Calculated properties

crystal  space group  theory  elastic Debye temperature θD [K]  experiment
orthorhombic Sc2Se2Te  Immm  LDA  287.5  -
CsBaSb  P4/nmm  GGA-PBEsol  97.63  -
tetragonal caesium tetrachlorozincate  I4/mmm  PBEsol+D3(BJ)  143.9  -
orthorhombic ordered MoTa0.5Nb0.5C2  Pmm2  GGA-PBEsol  615.4  -
monoclinic In4BAs3Sb2  Cm  GGA-PBEsol  246.6  -
Cs3LaIn2S6  Cm  GGA-PBEsol  216.4  -
orthorhombic SrAg2PbGe  Imm2  HSE  211.9  -
Ti6NbMoGe4  C2/m  GGA-PBEsol  410.3  -
monoclinic Sn4HgPbS2Te4  Cm  r²SCAN  144.1  -
TaB2  R-3m  GGA-PBEsol  617.7  TaB2 (P6/mmm): Debye temperature 452 K (calorimetric, low-temperature heat capacity)
tetragonal RuPb2  I4/mcm  HSE  221.9  -
monoclinic ordered MgGeP0.5As1.5  C2  GGA-PBEsol  298.6  -